{"formula": "WNbS₂Se₂", "sg": "P3m1", "xc": "rev-vdW-DF2", "bulk modulus [GPa]": 53}
{"formula": "In2Ga3AuBi6", "sg": "P3m1", "case": "on the lattice of In2Ga3AuSb6", "xc": "DFT (LDA)", "mean distance to the nearest neighbour [Å]": 2.647, "mean distance from the Bi site to its 4 nearest neighbours [Å]": 2.676}
{"formula": "Ti-Nb-Ru-Al compound TiNbRu₄Al₂", "sg": "P4/mmm", "case": "under biaxial strain of -1% in the (001) plane", "xc": "vdW-DF", "volume [Å³/atom]": 14.8}
{"formula": "AlIn₃PSb₃", "sg": "R3m", "xc": "PET-OMat-S+D3(BJ) (machine-learned potential)", "lowest optical phonon at the zone centre (negative if imaginary) [cm⁻¹]": 38.47}
{"formula": "SnGeO₄", "sg": "Pmn2₁", "case": "+1.5% [100] uniaxial strain", "xc": "HSEsol", "calculated smallest direct gap [eV]": 2.278}
{"formula": "WMo3S6Se2", "sg": "Cm", "case": "+1.5% biaxial strain in the (100) plane", "xc": "GFN1-xTB (tight binding)", "remark": "doubtful: it relaxed to a cell whose proportions differ from the given one's by over 8%", "volume [Å³/atom]": 18.5}
{"formula": "B2 NiZn", "case": "-1.2% [001] uniaxial strain", "xc": "DFT-r2SCAN", "lowest optical phonon at the zone centre (negative if imaginary) [cm⁻¹]": 247.0}
{"formula": "wurtzite GaSb", "sg": "P63mc", "case": "+1.2% uniaxial strain along [11-20]", "xc": "DFT-PBEsol", "volume [Å³/atom]": 28.7}
{"formula": "nickeline (NiAs)", "case": "under biaxial strain of -2.4% in the (0001) plane", "xc": "DFT-r2SCAN", "lowest optical phonon at the zone centre (negative if imaginary) [cm⁻¹]": 142.6}
{"formula": "Ni-Ag compound NiAg₂", "sg": "Immm", "xc": "MACE-MPA-0 (machine-learned potential)", "lowest optical phonon at the zone centre (negative if imaginary) [cm⁻¹]": 100.9}
{"formula": "Au₃Cu₃Sb₂ (gold copper antimonide)", "sg": "Pmm2", "xc": "DFT (LDA)", "density [g/cm³]": 12.57, "mean distance to the nearest neighbour [Å]": 2.613, "lattice constant a [Å]": 4.045, "lattice constant c [Å]": 6.037, "mean distance from the Au site to its first shell of neighbours [Å]": 2.886}
{"formula": "ZrCo6Ge3Si3", "sg": "P-6m2", "case": "+2.4% biaxial strain in the (0001) plane", "xc": "SevenNet-0 (machine-learned potential)", "energy relative to the unstrained cell [meV/atom]": 12.77, "mean in-plane stress, positive in tension [GPa]": 6.293}